Simulation summary

When LaPtAuIn (#216) is calculated with r2SCAN, the V/N is 22 Å³ per atom.